Simulation summary

Crystal  Space group  System  Theory  Remark  Result
alpha-Al2O3  R-3c, No. 167  Mo_Al, charge -1, spin 1, about C3 symmetry, nucleus: Al with 6 O at 1.80 to 2.00 Å, 3.29 Å from the atom with the most spin, mean of 3 alike  PBEsol on HSE06 geometries  -  quadrupole coupling eQVzz/h of ²⁷Al -4.35 MHz; net spin on the atom (in its Voronoi cell) 0.005 electrons
initially clean Al(111) with 29.0 F atoms added per nm²  -  recoil ejection of F from the surface, kick along the outward normal to the F atom, which has 2 F-Al bonds to the surface and is outermost, 0.83 nm² cell at 0 K  r2SCAN meta-GGA  -  mean length of its F-Al bonds to the surface (before the kick) 1.82 Å; Bader charge of the kicked F (before the kick) -0.85 e; mean Bader charge of the Al bonded to it (before the kick) 2.55 e
H-covered Ge(110) with one adatom bound to each topmost Ge  -  etch step (*Ge)(*GeH)2GeH + CF2(g) → (*Ge)(*GeH)GeH-CF2-*GeH (CF2 inserting into the Ge-Ge chain bond), 1.36 nm² cell  rev-vdW-DF2//r²SCAN+rVV10  not checked against measurements  adsorption energy before reaction (negative if bound) -0.15 eV; reaction energy (from the separated reactants to the product) -1.15 eV
zinc blende AlN with Sb on 8.33% of the cation sites  -  stress-free, one quasi-random Al44Sb4N48 cell  r2SCAN meta-GGA  not checked against measurements  energy relative to the wurtzite phase 33.7 meV per formula unit
amorphous Ga-Zn oxide (Ga:Zn = 2:1)  -  O atom (bonded to 3 Ga; 3.34 Å from the defect) at an O vacancy with one H 4.1 Å away (charge -1; as H on metal; the missing O was bonded to 2 Ga and 1 Zn; the metals nearest to the vacant site are Zn at 1.3 Å, Ga at 1.4 Å, Ga at 2.5 Å, Ga at 3.3 Å and Ga at 3.7 Å)  r2SCAN meta-GGA  not checked against measurements; a learned potential made the glass; metals trap two of the electrons; includes a lasting rearrangement of the glass; without the cell's charged background, about 0.2 eV higher per unit of positive charge; with the core hole its sign may differ  initial-state O 1s binding-energy shift (relative to its element's mean in the defect-free film) -0.09 eV; initial-state O 1s binding-energy shift (relative to the same atom without the defect) 0.01 eV
gaseous Fe(C5H4F)2 (C5H4F has SMILES Fc1cc[cH-]c1)  -  from the crystal with space group P21/c, 4 formula units per primitive cell  rev-vdW-DF2  -  dipole moment 2.54 D; lowest harmonic wavenumber 35 cm-1; mean Fe-C bond length 2.031 Å
CuI  F-43m, No. 216  in shear on (111) along [1-10], other stresses relaxed  DFT (PBEsol)  -  true shear stress (at 21% shear strain) 2.19 GPa; true shear stress (at 24.5% shear strain) 2.40 GPa; true shear stress (at 28% shear strain) 2.57 GPa; true shear stress (at 31.5% shear strain) 2.68 GPa; true shear stress (at 35% shear strain) 2.75 GPa; true shear stress (at 38.5% shear strain) 2.78 GPa
splitting of adsorbed cyclo[CH(SiCl3)CHCHCHCH] into adsorbed Cp and adsorbed SiCl3 on the Si-terminated (110) facet of Mo5Si3  -  -  harmonic transition-state theory on rev-vdW-DF2  this method missed its lab check on barriers  log10 of the forward rate constant in s⁻¹ (200 °C) -5.2; log10 of the forward rate constant in s⁻¹ (300 °C) -1.9; log10 of the forward rate constant in s⁻¹ (400 °C) 0.5; log10 of the backward rate constant in s⁻¹ (300 °C, per site at unit coverages) -3.6; log10 of the reaction probability per collision from the gas (300 °C) -6.8
hydroxylated α-cristobalite SiO2(101) (single silanols, 4.9 OH/nm²)  -  reaction O-H* + Ge(OEt)4 → O-Ge(OEt)3* + EtOH (first ligand exchange), 1.63 nm² cell  RPBE//r²SCAN+rVV10  r2SCAN+rVV10 missed its lab check on barriers  activation barrier (from the adsorbed state) 1.28 eV; transition-state energy (relative to the separated reactants) 1.25 eV
short-circuited Ru(0001)/Hf0.5Zr0.5O2(111)/Ru(0001) capacitor with a polar Pca2_1 film  -  6 cation planes thick, ordered alloy, hcp Ru strained to fit the film, abrupt single-domain model, polarization counted from cubic fluorite, with Mo in place of all the outermost cations and 1 O added for each outermost cation at its top interface  TASK on r²SCAN+rVV10 geometries  not checked against measurements; rough, as the potential in the film isn't linear; such voltages were far off in lab checks, mostly with the wrong sign  built-in voltage (top electron barrier minus bottom, at zero displacement field) 0.47 V
reaction Mo(N(CH3)2)4* → Mo(CH3NCH2)(N(CH3)2)3* + H* on Mo(321) precovered with 3.0 N(CH3)2 per nm²  -  1.67 nm² cell  harmonic transition-state theory on rev-vdW-DF2  this method missed its lab check on clean surfaces' barriers; may be too fast, as any rise to the separated fragments isn't counted  log10 of the forward rate constant in s⁻¹ (200 °C) 9.2; log10 of the forward rate constant in s⁻¹ (300 °C) 9.8; log10 of the forward rate constant in s⁻¹ (400 °C) 10.3; log10 of the reaction probability per collision from the gas (300 °C, if the layer doesn't block it) 0.0
Al(CH3CH(CH2)CH3)(CH3O) adsorbed on the aluminum-terminated (110) face of D0₂₃-type ZrAl3  -  -  rev-vdW-DF2  -  shortest bond from adsorbate Al to surface Zr 2.82 Å; shortest bond from adsorbate Al to surface Al 2.85 Å; shortest bond from adsorbate O to surface Al 1.89 Å; Al-C bond length within the adsorbate 1.99 Å; longest C-C bond length within the adsorbate 1.54 Å; Al-O bond length within the adsorbate 1.87 Å